Computed values

NbMo2TiC4 [Pmm2] by DFT-r2SCAN → DOS within ~0.2 eV of EF 0.414 states/eV per atom